Computed values

Compound & System & Functional & Result \\
\hline
gaseous CrO2Me2⁺ & doublet, rearranged, cation of: dimethyldioxochromium & ωB97X-D3(BJ) & Hirshfeld charge on the Cr atom 0.97 e; least positive Hirshfeld charge on one O atom -0.21 e; most positive Hirshfeld charge on one O atom -0.17 e; Hirshfeld spin population on the Cr atom 1.16; lowest Hirshfeld spin population on one O atom -0.13; highest Hirshfeld spin population on one O atom 0.02 \\
gaseous CrO2⁻ & quartet, anion of: chromium dioxide & ωB97X-D3(BJ) & Hirshfeld charge on the Cr atom 0.21 e; Hirshfeld charge on each O atom -0.61 e; Hirshfeld spin population on the Cr atom 3.17; Hirshfeld spin population on each O atom -0.08 \\
gaseous CrCl4⁻ & quartet, anion of: chromium tetrachloride & ωB97X-D3(BJ) & Hirshfeld charge on the Cr atom 0.42 e; least positive Hirshfeld charge on one Cl atom -0.38 e; most positive Hirshfeld charge on one Cl atom -0.33 e; Hirshfeld spin population on the Cr atom 2.76; lowest Hirshfeld spin population on one Cl atom 0.05; highest Hirshfeld spin population on one Cl atom 0.07 \\
gaseous CrOCl4⁻ & doublet, anion of: tetrachlorooxochromium & ωB97X-D3(BJ) & Hirshfeld charge on the Cr atom 0.51 e; Hirshfeld charge on the O atom -0.23 e; Hirshfeld charge on each Cl atom -0.32 e; Hirshfeld spin population on the Cr atom 1.15; Hirshfeld spin population on the O atom -0.18; Hirshfeld spin population on each Cl atom 0.01 \\
gaseous CrH2⁺ & sextet, rearranged, cation of: chromium dihydride & ωB97X-D3(BJ) & Hirshfeld charge on the Cr atom 0.84 e; Hirshfeld charge on each H atom 0.08 e; Hirshfeld spin population on the Cr atom 4.92; Hirshfeld spin population on each H atom 0.04 \\
gaseous CrBr3⁻ & quintet, anion of: chromium tribromide & ωB97X-D3(BJ) & Hirshfeld charge on the Cr atom 0.29 e; Hirshfeld charge on each Br atom -0.43 e; Hirshfeld spin population on the Cr atom 3.78; Hirshfeld spin population on each Br atom 0.07 \\
gaseous CrO2Me2 & name: dimethyldioxochromium & ωB97X-D3(BJ) & Hirshfeld charge on the Cr atom 0.72 e; Hirshfeld charge on each O atom -0.30 e; Hirshfeld charge on each methyl ligand -0.06 e \\
gaseous CrOBr & name: bromooxochromium & ωB97X-D3(BJ) & Hirshfeld charge on the Cr atom 0.62 e; Hirshfeld charge on the O atom -0.37 e; Hirshfeld charge on the Br atom -0.26 e; Hirshfeld spin population on the Cr atom 3.18; Hirshfeld spin population on the O atom -0.20; Hirshfeld spin population on the Br atom 0.02 \\
gaseous CrO3⁺ & doublet, cation of: chromium trioxide & ωB97X-D3(BJ) & Hirshfeld charge on the Cr atom 1.17 e; least positive Hirshfeld charge on one O atom -0.09 e; most positive Hirshfeld charge on one O atom 0.00 e; Hirshfeld spin population on the Cr atom -0.36; lowest Hirshfeld spin population on one O atom 0.19; highest Hirshfeld spin population on one O atom 0.98 \\